Task: estimate the r²SCAN+rVV10 result for Ti₂NbMoS₈ in Pmm2, No. 25 (-1% strain applied along the [100] axis).
Answer: DOS near EF (about ±0.4 eV) 0.371 states/eV per atom, E_strain 1.148 meV/atom and longitudinal stress in uniaxial tension (+) or compression (−) -1.740 GPa

Task: estimate the r²SCAN result for Mn₄Co₈SnPb₃ in Pm-3m, No. 221 (-1.6% strain applied along the [001] axis).
Answer: DOS near EF (about ±0.4 eV) 0.587 states/eV per atom, spin polarization near the Fermi level -8.93 % and largest atomic spin magnetic moment 3.577 μB

Task: estimate the HSE06 result for MnCo₈Pt₂Pd in Amm2, No. 38.
Answer: DOS near EF (about ±0.4 eV) 0.248 states/eV per atom, spin polarization near the Fermi level -31.88 % and largest atomic spin magnetic moment 4.104 μB

Q: What does HSE06 give for Rh₅RuAl₆ in Cmmm, No. 65?
A: The DOS near EF (about ±0.4 eV) is 0.112 states/eV per atom, the Hill-averaged shear modulus GH is 133.5 GPa, the E_Hill is 333.5 GPa, the Hill-averaged Poisson ratio is 0.249, the longitudinal wave speed cL in a polycrystal is 6.958 km/s and the polycrystalline shear wave velocity is 4.024 km/s.

Task: estimate the mBEEF result for Ta2V2CrRh in Cm.
Answer: DOS near EF (about ±0.4 eV) 0.723 states/eV per atom

Task: estimate the PBEsol result for Sc₅GeSeS₄ in C2/m, No. 12 (biaxially strained by +3.6% in the (010) plane, cell otherwise fixed).
Answer: DOS near EF (about ±0.4 eV) 0.240 states/eV per atom, E_strain 28.86 meV/atom and direction-averaged in-plane stress σip (positive for tension) 5.983 GPa

Q: What does PBEsol give for Sn₃Zn₄SeTe₆ in C2/m, No. 12?
A: The DOS near EF (about ±0.4 eV) is 0.249 states/eV per atom.

Q: What does MVS give for NiIn₂O₄ in Fd-3m, No. 227 (spin-polarized, FM)?
A: The DOS near EF (about ±0.4 eV) is 0.475 states/eV per atom, the spin polarization near the Fermi level is -99.85 % and the largest atomic spin magnetic moment is 1.632 μB.

Task: estimate the r²SCAN result for Ag₃InGa₂Se₆ in C2/m, No. 12.
Answer: DOS near EF (about ±0.4 eV) 0.284 states/eV per atom

Q: What does PBEsol give for Fe₂Pd₈Ni in C2/m, No. 12?
A: The DOS near EF (about ±0.4 eV) is 1.046 states/eV per atom, the spin polarization near the Fermi level is -41.29 % and the largest atomic spin magnetic moment is 3.158 μB.

Q: What does PBEsol give for PuGa in Cmmm, No. 65?
A: The DOS near EF (about ±0.4 eV) is 2.086 states/eV per atom, the spin polarization near the Fermi level is 70.26 % and the largest atomic spin magnetic moment is 4.892 μB.

Task: estimate the v2-sregTM result for Ca8Ni3Pt in Pm (-1.6% uniaxial strain along [001]).
Answer: DOS near EF (about ±0.4 eV) 0.760 states/eV per atom

Task: estimate the PBEsol result for Al₃B₃N₃P₂As in P1, No. 1.
Answer: DOS near EF (about ±0.4 eV) 0.085 states/eV per atom

Q: What does WC give for Ni7Ge2Si2 in P3m1 (at 9 GPa)?
A: The DOS near EF (about ±0.4 eV) is 0.494 states/eV per atom.

Task: estimate the PBEsol result for Ga₃Al₄P₆Sb in R3m, No. 160.
Answer: DOS near EF (about ±0.4 eV) 0.069 states/eV per atom

Q: What does rVV10 give for HfV₂SnS₈ in P2/m, No. 10 (opposite spins on successive (001) layers)?
A: The DOS near EF (about ±0.4 eV) is 0.547 states/eV per atom, the spin polarization near the Fermi level is 11.04 %, the largest atomic spin magnetic moment is 1.075 μB and the ΔE with respect to the FM-initialized state is 4.93 meV per V atom.